DFT results

Formula  Space group  Functional  Remark  Result
YLaP₂  R3̄m  WC  -  density of states within about 0.2 eV of the Fermi level 0.120 states/eV per atom
ordered Hf₀.₂₅Zr₀.₂₅Ti₀.₅PdCuAl  I4̄2m  PBEsol  -  volume 15 Å³ per atom
GaB₂P₂Sb  P3m1  PBE0  -  calculated band gap 1.5 eV
Ti₂PdFe  P4/mmm  r2SCAN  doubtful: the run may have ended in a false, metastable or unconverged electronic or spin state  density of states within about 0.2 eV of the Fermi level 1.052 states/eV per atom; mean Fermi velocity 3.344 10⁵ m/s; largest spin moment on one atom 0.031 μB